amorphous oxide of Ga and Zn in the atomic ratio 2:1, Ga atom (bonded to 4 O; 3.25 Å from the defect) at interstitial H (charge -1; as a hydroxyl; nearest metals Zn at 2.6 Å, Zn at 2.6 Å, Zn at 2.6 Å, Zn at 2.7 Å and Zn at 2.7 Å); LAK on r²SCAN geometries (remark: such values missed their lab check; a learned potential made the glass; metals trap two of the electrons, and in HSE06 such forms are almost never as stable as charge +1; includes a lasting rearrangement of the glass); quadrupole coupling C_Q of ⁷¹Ga 15.9 MHz
amorphous Ga2O3, Ga atom (bonded to 4 O; 3.90 Å from the defect) at interstitial H (charge -1; as a hydroxyl; nearest metals Ga at 2.4 Å, Ga at 2.5 Å, Ga at 2.5 Å, Ga at 2.6 Å and Ga at 2.9 Å); HSE06 on r²SCAN geometries (remark: such values missed their lab check; a learned potential made the glass; metals trap two of the electrons, and in HSE06 such forms are almost never as stable as charge +1); quadrupole coupling C_Q of ⁷¹Ga 33.5 MHz